DFT results

## 4H-silicon carbide, (Cl_C + Va_C) complex, in its lowest form at each charge
DD-r2SCAN results
remark: not checked against measurements
relaxation volume (charge +3, Fermi level at the valence band top): 9.1 Å³
relaxation volume (charge +3, Fermi level at the conduction band bottom): 10.5 Å³
slope of the formation energy with tensile biaxial strain in the (001) plane (charge +3, Fermi level at the valence band top): -156 meV/%
slope of the formation energy with tensile strain under uniaxial stress along [100] (charge +3, Fermi level at the valence band top, minimum over orientations): -92 meV/%
slope of the formation energy with tensile strain under uniaxial stress along [100] (charge +3, Fermi level at the valence band top, maximum over orientations): -48 meV/%

## zircon-type hafnium silicate, point defect Al_Si, in its lowest form at each charge
r2SCAN meta-GGA results
remark: not checked against measurements
relaxation volume (charge -1, Fermi level at the valence band top): 5.1 Å³
relaxation volume (charge -1, Fermi level at the conduction band bottom): 1.2 Å³
slope of the formation energy with tensile biaxial strain in the (001) plane (charge -1, Fermi level at the valence band top): -38 meV/%
slope of the formation energy with tensile strain under uniaxial stress along [100] (charge -1, Fermi level at the valence band top): -18 meV/%

## wurtzite AlN (space group P63mc), Y on Al's site next to a vacancy of Al, in its lowest form at each charge
HSE06 hybrid DFT results
remark: not checked against measurements
relaxation volume (charge -2, Fermi level at the valence band top): 13.8 Å³
relaxation volume (charge -2, Fermi level at the conduction band bottom): -0.2 Å³
slope of the formation energy with tensile biaxial strain in the (001) plane (charge -2, Fermi level at the valence band top): -606 meV/%
slope of the formation energy with tensile strain under uniaxial stress along [100] (charge -2, Fermi level at the valence band top, minimum over orientations): -219 meV/%
slope of the formation energy with tensile strain under uniaxial stress along [100] (charge -2, Fermi level at the valence band top, maximum over orientations): -213 meV/%

## cubic diamond (carbon), (In_C + Va_C) complex, in the lowest form on its migration path
HSE06 hybrid DFT results
remark: the same calculation in r2SCAN missed its lab check
relaxation volume (charge +1, Fermi level at the valence band top): 9.0 Å³
relaxation volume (charge +1, Fermi level at the conduction band bottom): 9.9 Å³